Simulation summary

r2SCAN+rVV10 predicts that Se<sub>4</sub>TeO (#5) has an atomic volume of 26.7 Å3/atom.

PET-MAD-S 1.6 (machine-learned potential) gives MgLa2Pt2Al3 (Cm) an atomic volume of 21.8 Å3/atom.

r²SCAN predicts that Rb<sub>2</sub>PoCl<sub>6</sub> (#87) has an atomic volume of 31.4 Å3/atom.

r²SCAN predicts that SrP<sub>3</sub> (#12) has an atomic volume of 22.3 Å3/atom.